| Compound | Symmetry | System | Method | Result |
|---|---|---|---|---|
| Rb2HgSiSe4 | #121 | - | r2SCAN | net magnetization 0.00 Bohr magnetons per atom |
| Tm6NiTe2 | #189 | - | r2SCAN | elongation of the equilibrium crystal shape 1.48; equilibrium crystal shape (ECS) flatness 1; percentage of total facet area from the dominant form in the equilibrium morphology 60 %; ⟨γ⟩_Wulff 0.87 J m⁻²; ΔE_f (5 nm particle) -0.600 eV per atom; Wadell sphericity of the Wulff polyhedron 0.92 |
| Ag8RuV7F48 | #148 | - | r2SCAN | V/N 14.0 Å3/atom |
| Cd2Sn2As3P | C2 | (100) surface | r2SCAN | γ_surf 0.62 J m⁻² |
| Ti2CuSb3 | #115 | - | PBEsol | ΔE_f -0.35 eV per atom |
| Ba9In4(1 0 0) surface | #87 | - | r2SCAN | γ_surf 0.40 J m⁻² |
| AgCrSe2 | #160 | - | r2SCAN | ΔE_f -0.58 eV per atom |
| RbNbN2 | #61 | neutral N vacancy, N-rich conditions | r2SCAN | energy of formation 3.65 eV |